Calculated properties

| Formula | Space group | Functional | Remark | top zone-centre optical mode [cm⁻¹] |
|---|---|---|---|---|
| Mg4Se3S | P-43m | DFT (PBEsol) | without LO-TO splitting | 321 |